Calculated properties

## orthorhombic Al7LaNi5 (Imm2, orthorhombic)
r2SCAN results
width of the energy range where the principal components of Re ε differ in sign: 0.00 eV
⟨ε_2^inter⟩ (800–2500 nm): 48

## orthorhombic MoO6Sr2V (Cmmm, orthorhombic)
r²SCAN+U results
avg. Bader charge (Sr): 1.64 e
avg. Bader charge (V): 2.18 e
avg. Bader charge (Mo): 2.38 e
avg. Bader charge (O): -1.31 e